First-principles data

Within PBEsol, Pb<sub>2</sub>SSe (space group R-3m) is found to have a theoretical density of 8.091 g/cm³ and an average nearest-neighbor distance of 2.979 angstrom. Within LDA, Bi<sub>2</sub>MnCr (space group Pnnm) is found to have a net spin moment of 1.4 μB per atom.